First-principles data

At the PBEsol level, intergranular diffusion of tin along the Σ3(112)[1-10] symmetrical tilt boundary of bcc molybdenum (remark: the same calculation in r2SCAN missed its lab check) shows a migration barrier of the pair of substitutional Sn and a vacancy on Mo sites (along [1-10]) of 1.75 eV and a migration barrier of the pair of substitutional Sn and a vacancy on Mo sites (along [11-1]) of 1.46 eV.

According to HSE06+D3(BJ), a Mo vacancy near the interface of a-SiO2 on single-layer MoS2 (3.1 Å into the monolayer MoS2 from interface 1, at a site bonded to 6 S, Fermi level at the VBM of monolayer MoS2, against bcc Mo) (remark: one site in one model; includes a wider rearrangement of the stack; the carrier is trapped on other atoms nearby; a broken-symmetry spin state; a hybrid's energy for a metal is a doubtful reference; not checked against measurements) has a formation energy (charge -1) of 8.90 eV and a formation energy (charge -2) of 10.23 eV.

According to optB88-vdW//rev-vdW-DF2, SiHI2* dissociation into SiI2* and H* on Si-terminated Mo3Si(110) with 5.9 preadsorbed O atoms per nm² (cell cross-section 1.35 nm^2) (remark: the same calculation in rev-vdW-DF2 missed its lab check on clean surfaces' barriers) has an energy of the transition state less that on the clean surface, both relative to the gas of 0.65 eV.

According to transition-state theory on PBEsol, a single Sb adatom at a type-A step edge (square microfacet) of Pd(111) (remark: the same calculation in r2SCAN+rVV10 missed its lab check on barriers; only a scale, as the barrier is under 3 kT) has a rate per path of hopping on the terrace (250 °C) of 1.7e+11 s⁻¹ and a rate per path of hopping on the terrace (400 °C) of 3e+11 s⁻¹.